Simulation summary

[PBEsol ΔSCF on r2SCAN+rVV10 geometries] Si(100)-(2×1) with two F atoms per dimer, one at each end, Cl atom (in BCl2; bonded to B; one of 2 alike) of reacted BCl3 (split into BCl2F (with F from the slab, with no bond to the surface) and Cl (on Si)), coverage 0.85 × 10¹⁴ cm⁻² (remark: not checked against measurements; other products may be lower): core-level Cl 2p3/2 binding-energy shift (relative to Cl bonded to B in gaseous BCl3) = -0.83 eV
[PBEsol ΔSCF on r2SCAN+rVV10 geometries] amorphous HfO₂ with a surface OH density of 6.7 nm⁻², Cl atom (bonded to Mo) of intact adsorbed MoO2Cl2, coverage 0.84 × 10¹⁴ cm⁻² (remark: not checked against measurements; one small patch, and a learned potential made the glass): core-level Cl 2p3/2 binding-energy shift (relative to Cl bonded to Mo in gaseous MoO2Cl2) = -2.98 eV
[HSE06 ΔSCF on r2SCAN+rVV10 geometries] clean β-Si₃N₄(0001) surface, Cl atom (in ClH2Si; bonded to Si, and to Si of the surface) of reacted SiH2Cl2 (split into ClH2Si (on N and Si) and Cl (on Si)), coverage 0.67 × 10¹⁴ cm⁻² (remark: not checked against measurements; the surface is metastable, as it has a lower form; other products may be lower): core-level Cl 2p3/2 binding-energy shift (relative to Cl bonded to Si in gaseous SiH2Cl2) = 0.10 eV
[HSE06 ΔSCF on r2SCAN+rVV10 geometries] amorphous InGaZnO₄ with a surface OH density of 6.9 nm⁻², Cl atom (in AlClHO; bonded to Al) of the adsorbed product of the step O-AlMeCl* + H2O → O-AlCl(OH)* + CH4 (earlier: AlMe2Cl monomer binds at O-H and loses Me as CH4), coverage 0.86 × 10¹⁴ cm⁻² (remark: not checked against measurements; one small patch, and a learned potential made the glass; the surface is metastable, as it has a lower form; the product may have lower forms): core-level Cl 2p3/2 binding-energy shift (relative to Cl bonded to Al in gaseous AlMe2Cl) = -1.13 eV
[r2SCAN ΔSCF on r2SCAN+rVV10 geometries] bare Ru(0001), Cl atom (bonded to B, and to Ru of the surface; one of 3 alike) of intact adsorbed BCl3, coverage 0.99 per nm² (remark: not checked against measurements; at best metastable, as a reacted form is lower): core-level Cl 2p3/2 binding-energy shift (relative to Cl bonded to B in gaseous BCl3, after adding the adsorbate-free surface's work function) = -2.54 eV, initial-state part of the Cl 2p3/2 shift (relative to Cl bonded to B in gaseous BCl3, after adding the adsorbate-free surface's work function) = 0.66 eV, final-state (screening) part of the Cl 2p3/2 shift (relative to Cl bonded to B in gaseous BCl3, after adding the adsorbate-free surface's work function) = -3.20 eV
[PBEsol ΔSCF on r2SCAN+rVV10 geometries] clean W(110) surface, Cl atom (bonded to 3 W of the surface) of the adsorbed product of the step MoCl5 → MoCl4* + Cl*, coverage 0.88 × 10¹⁴ cm⁻² (remark: not checked against measurements; the product may have lower forms): core-level Cl 2p3/2 binding-energy shift (relative to Cl bonded to H in gaseous HCl, after adding the adsorbate-free surface's work function) = -2.88 eV
[PBEsol ΔSCF on r2SCAN+rVV10 geometries] clean (101)-oriented anatase-type TiO₂ surface, Cl atom (bonded to Mo, and to Ti of the surface) of intact adsorbed MoO2Cl2, coverage 0.86 × 10¹⁴ cm⁻² (remark: not checked against measurements; partly dissociated, with a bond stretched by over 18%): core-level Cl 2p3/2 binding-energy shift (relative to Cl bonded to Mo in gaseous MoO2Cl2) = -2.86 eV
[PBEsol ΔSCF on r2SCAN+rVV10 geometries] clean Ir(111) surface, Cl atom (bonded to 3 Ir of the surface; one of 2 alike) of reacted PCl3 (split into ClP (on Ir) and 2 × Cl (on Ir)), coverage 0.98 × 10¹⁴ cm⁻² (remark: not checked against measurements; other products may be lower): core-level Cl 2p3/2 binding-energy shift (relative to Cl bonded to P in gaseous PCl3, after adding the adsorbate-free surface's work function) = -1.97 eV
[r2SCAN ΔSCF on r2SCAN+rVV10 geometries] α-Al₂O₃ (0001) (hydroxylated, bridging OH: 15.3 nm⁻²), Cl atom (in Cl3Hf; bonded to Hf; accepting an H bond from O; Cl-Hf 2.44 Å) of the adsorbed product of the step O-H* + HfCl4 → O-HfCl3* + HCl, coverage 0.73 × 10¹⁴ cm⁻² (remark: not checked against measurements; the product may have lower forms): core-level Cl 2p3/2 binding-energy shift (relative to Cl bonded to Hf in gaseous HfCl4) = -3.68 eV, initial-state part of the Cl 2p3/2 shift (relative to Cl bonded to Hf in gaseous HfCl4) = -2.82 eV, final-state (screening) part of the Cl 2p3/2 shift (relative to Cl bonded to Hf in gaseous HfCl4) = -0.86 eV
[HSE06 ΔSCF on r2SCAN+rVV10 geometries] GaN(0001) slab with a mixed top termination of 75% Ga–OH and 25% Ga–H₂O, Cl atom (in ClMoO2; bonded to Mo; accepting an H bond from O) of the adsorbed product of the step O-H* + MoO2Cl2 → O-MoO2Cl* + HCl, coverage 0.95 × 10¹⁴ cm⁻² (remark: not checked against measurements; the slab has an unscreened polarization field; the surface is metastable, as it has a lower form; the product may have lower forms): core-level Cl 2p3/2 binding-energy shift (relative to Cl bonded to Mo in gaseous MoO2Cl2) = -3.51 eV
[r2SCAN ΔSCF on r2SCAN+rVV10 geometries] bare, unpassivated (110) RuAl, Cl atom (bonded to Ta) of intact adsorbed TaCl5, coverage 1.00 × 10¹⁴ cm⁻² (remark: not checked against measurements; at best metastable, as a reacted form is lower; a charge-transfer final state, so the main line may lie higher): core-level Cl 2p3/2 binding-energy shift (relative to Cl bonded to Ta in gaseous TaCl5, 2.27 Å from its heavy neighbour, after adding the adsorbate-free surface's work function) = -3.92 eV, final-state (screening) part of the Cl 2p3/2 shift (relative to Cl bonded to Ta in gaseous TaCl5, 2.27 Å from its heavy neighbour, after adding the adsorbate-free surface's work function) = -2.06 eV
[PBEsol ΔSCF on r2SCAN+rVV10 geometries] clean C54-TiSi₂(001), Cl atom (bonded to Ti of the surface; one of 3 alike) of reacted Si2Cl6 (split into Cl2Si2 (on Si and Ti), 3 × Cl (on Ti) and Cl (on Si and Ti)), coverage 0.64 × 10¹⁴ cm⁻² (remark: not checked against measurements; the thin slab distorts; the surface is metastable, as it has a lower form; other products may be lower): core-level Cl 2p3/2 binding-energy shift (relative to Cl bonded to Si in gaseous Si2Cl6, after adding the adsorbate-free surface's work function) = -4.70 eV
[HSE06 ΔSCF on r2SCAN+rVV10 geometries] amorphous SiO₂ with a surface fluorine density of 4.1 nm⁻², Cl atom (in CH3AlCl; bonded to Al) of reacted AlMe2Cl (split into CH3AlCl (on O) and CH3 (on Si)), coverage 0.69 × 10¹⁴ cm⁻² (remark: not checked against measurements; one small patch, and a learned potential made the glass; the surface is metastable, as it has a lower form; other products may be lower): core-level Cl 2p3/2 binding-energy shift (relative to Cl bonded to Al in gaseous AlMe2Cl) = -0.46 eV
[PBEsol ΔSCF on r2SCAN+rVV10 geometries] bare Mo(110), Cl atom (bonded to 3 Mo of the surface; one of 3 alike) of reacted SiHCl3 (split into SiH (on Mo) and 3 × Cl (on Mo)), coverage 0.89 per nm² (remark: not checked against measurements; other products may be lower): core-level Cl 2p3/2 binding-energy shift (relative to Cl bonded to Si in gaseous SiHCl3, after adding the adsorbate-free surface's work function) = -2.36 eV
[PBEsol ΔSCF on r2SCAN+rVV10 geometries] bare, unpassivated (110) NiAl, Cl atom (bonded to Al and 2 Ni of the surface) of adsorbed atomic Cl, coverage 1.08 × 10¹⁴ cm⁻² (remark: not checked against measurements): core-level Cl 2p3/2 binding-energy shift (relative to Cl bonded to H in gaseous HCl, after adding the adsorbate-free surface's work function) = -3.64 eV
[r2SCAN ΔSCF on r2SCAN+rVV10 geometries] bare Co(0001), Cl atom (in Cl3Hf; bonded to Hf; one of 2 alike) of the adsorbed product of the step HfCl4 → HfCl3* + Cl*, coverage 1.19 per nm² (remark: not checked against measurements; the product may have lower forms): core-level Cl 2p3/2 binding-energy shift (relative to Cl bonded to Hf in gaseous HfCl4, after adding the adsorbate-free surface's work function) = -2.36 eV, initial-state part of the Cl 2p3/2 shift (relative to Cl bonded to Hf in gaseous HfCl4, after adding the adsorbate-free surface's work function) = -0.05 eV, final-state (screening) part of the Cl 2p3/2 shift (relative to Cl bonded to Hf in gaseous HfCl4, after adding the adsorbate-free surface's work function) = -2.31 eV
[PBEsol ΔSCF on r2SCAN+rVV10 geometries] (111)-oriented CoSi₂ with a bare surface ending in the atomic planes Si, Co, Si, Cl atom (bonded to Si and Co of the surface) of reacted SiMe2Cl2 (split into C2H6ClSi (on Co) and Cl (on Co and Si)), coverage 0.91 × 10¹⁴ cm⁻² (remark: not checked against measurements; other products may be lower): core-level Cl 2p3/2 binding-energy shift (relative to Cl bonded to Si in gaseous SiMe2Cl2, after adding the adsorbate-free surface's work function) = -1.71 eV
[PBEsol ΔSCF on r2SCAN+rVV10 geometries] clean Pt(111) surface, Cl atom (bonded to 3 Pt of the surface; one of 2 alike) of the adsorbed product of the step MoO2Cl* → MoO2* + Cl* (earlier: MoO2Cl2 dissociates at its bond to Cl), coverage 0.94 × 10¹⁴ cm⁻² (remark: not checked against measurements; the program warned about the relaxation's electronic state; the product may have lower forms): core-level Cl 2p3/2 binding-energy shift (relative to Cl bonded to Mo in gaseous MoO2Cl2, after adding the adsorbate-free surface's work function) = -2.25 eV
[PBEsol ΔSCF on r2SCAN+rVV10 geometries] bare, unpassivated (100) MgO, Cl atom (bonded to Si, and to Mg of the surface; one of 2 alike) of intact adsorbed SiH2Cl2, coverage 0.71 × 10¹⁴ cm⁻² (remark: not checked against measurements; a bond of the surface opens): core-level Cl 2p3/2 binding-energy shift (relative to Cl bonded to Si in gaseous SiH2Cl2) = -3.39 eV
[PBEsol ΔSCF on r2SCAN+rVV10 geometries] bare NiSi(010), in the setting Pnma, whose b is the shortest axis, Cl atom (in Cl3MoO; bonded to Mo) of reacted MoOCl4 (split into Cl3MoO (on Ni and Si) and Cl (on Si)), coverage 0.89 per nm² (remark: not checked against measurements; the thin slab distorts; the surface is metastable, as it has a lower form; other products may be lower): core-level Cl 2p3/2 binding-energy shift (relative to Cl bonded to Mo in gaseous MoOCl4, after adding the adsorbate-free surface's work function) = -2.99 eV
[PBEsol ΔSCF on r2SCAN+rVV10 geometries] clean monoclinic ZrO₂(1̄11) surface, Cl atom (bonded to 2 Zr of the surface) of reacted AlCl3 (split into AlCl2 (on O and Zr) and Cl (on Zr)), coverage 0.75 × 10¹⁴ cm⁻² (remark: not checked against measurements; other products may be lower): core-level Cl 2p3/2 binding-energy shift (relative to Cl bonded to Al in gaseous AlCl3) = -3.11 eV
[r2SCAN ΔSCF on r2SCAN+rVV10 geometries] GaAs(110) fully covered with Ga-OH and As-H groups (one OH per top Ga, one H per top As), Cl atom (in Cl3Hf; bonded to Hf; Cl-Hf 2.36 Å) of the adsorbed product of the step O-H* + HfCl4 → O-HfCl3* + HCl, coverage 0.74 × 10¹⁴ cm⁻² (remark: not checked against measurements; the surface is metastable, as it has a lower form; the product may have lower forms): core-level Cl 2p3/2 binding-energy shift (relative to Cl bonded to Hf in gaseous HfCl4) = -3.03 eV, initial-state part of the Cl 2p3/2 shift (relative to Cl bonded to Hf in gaseous HfCl4) = -1.93 eV, final-state (screening) part of the Cl 2p3/2 shift (relative to Cl bonded to Hf in gaseous HfCl4) = -1.10 eV
[PBEsol ΔSCF on r2SCAN+rVV10 geometries] H-terminated Si₀.₅Ge₀.₅(100)-(2×1) (one H per dimer atom), Cl atom (bonded to Hf; one of 4 alike) of intact adsorbed HfCl4, coverage 0.82 × 10¹⁴ cm⁻² (remark: not checked against measurements; one random arrangement of the alloy): core-level Cl 2p3/2 binding-energy shift (relative to Cl bonded to Hf in gaseous HfCl4) = -1.86 eV